Simulation summary

formula, symmetry, case, functional, remark, result
"initially bare Ru(10-10), after adsorbing 6.5 Br per nm²", -, 0.92 nm² cell, RPBE//r2SCAN+rVV10, r2SCAN+rVV10 missed its lab check on level shifts; r2SCAN+rVV10's magnetism here may be an artefact, electron work function 4.47 eV; work function shift with respect to the unmodified surface -0.10 eV
"HfO2 (polar orthorhombic, No. 29) doped with Mg and Nb on 6.25% and 12.5% of the cation sites respectively", -, "stress-free, one quasi-random Hf26Nb4Mg2O64 cell, single domain, axis 1 the long one and 3 along the polarization as counted from fluorite", DFT-PBEsol, not checked against measurements, elastic stiffness C11 349 GPa; elastic stiffness C22 375 GPa; elastic stiffness C33 371 GPa; elastic stiffness C23 122 GPa; elastic stiffness C13 100 GPa; elastic stiffness C12 133 GPa
wurtzite BeO, P63mc, "B on O's site, charge -3, no free-carrier scattering, 1e20 defects/cm³", PBEsol (partly with r2SCAN force constants) + T-matrix and Boltzmann transport, the same calculation in r2SCAN missed its lab check on dopants that give free carriers, "average phonon-defect relaxation rate 1/τ at 3 THz, mass mismatch only 0.017 ns⁻¹; average phonon-defect relaxation rate 1/τ at 4 THz, mass mismatch only 0.053 ns⁻¹; average phonon-defect relaxation rate 1/τ at 6 THz, mass mismatch only 0.27 ns⁻¹; average phonon-defect relaxation rate 1/τ at 8 THz, mass mismatch only 0.89 ns⁻¹; average phonon-defect relaxation rate 1/τ at 12 THz, mass mismatch only 7.5 ns⁻¹; average phonon-defect relaxation rate 1/τ at 16 THz, mass mismatch only 11 ns⁻¹"
pristine (111) facet of Ir, -, "ordered monolayer of the carboxylic acid C13H26O2 (R-COOH → RCOO* + ½ H2, R = dodecyl), 5.24 molecules per nm², 1 per cell", rev-vdW-DF2, this kind of calculation missed its lab check; such changes were mostly too negative, WF shift vs. uncoated substrate -2.38 eV
uncovered (0001) surface of beta-phase Si3N4, -, "etch step SF4(g) → 3 F (each on 1 Si) + SF (on 1 N), with the surface's Si-N parted, and Si-N and Si-N formed (SF4 breaking its S-F bond), 1.50 nm² cell", r2SCAN+rVV10, "not checked against measurements; no saddle was found; the surface is metastable, as it has a lower form", Ea from the start of the path 0.00 eV
α-cristobalite SiO2(101) with 4.9 single silanols per nm², -, "band of the Si-O stretch of OH bonded to Si (mixed with the bend of OH bonded to Si; motion of the slab's own bonds; the lower in wavenumber of 2 such; one mode per cell) at the reacting site before the step O-MoCl4* + SiH4 → O-MoHCl3* + SiH3Cl (earlier: MoCl5 binds at O-H and loses Cl as HCl), 1.6 nm² cell", r2SCAN+rVV10, such values missed their lab check in r2SCAN+rVV10, band position (harmonic approximation) 912 cm⁻¹
bixbyite (Ia-3) In2O3 with a hydroxylated (111) face carrying bridging OH at an areal density of 3.4 nm⁻², -, "C atom (in CH3O; bonded to 3 H and O) of the adsorbed product of the step OH* + MeOH → OMe* + H2O, coverage 0.56 per nm²", HSE06 ΔSCF on r2SCAN+rVV10 geometries, not checked against measurements; the product may have lower forms, C 1s XPS chemical shift from C bound to 3 H and one O in gaseous methanol -2.05 eV
amorphous HfO2 surface with OH at an areal density of 6.7 nm⁻², -, "W atom (in Cl5W; bonded to 5 Cl, and to O of the surface) of reacted WCl6 (split into Cl5W (on Hf and O) and Cl (on Hf)), coverage 0.84 per nm²", r2SCAN on r2SCAN+rVV10 geometries, "one small patch, and a learned potential made the glass; other products may be lower; less sure, as electrons probably drifted into a level that the hole pulls down", "Bader atomic charge q(W) in the core-hole final state, hole charge counted 2.26 e; Bader electrons gained by the adsorbate upon core-hole creation (overestimates the charge transfer) 0.38"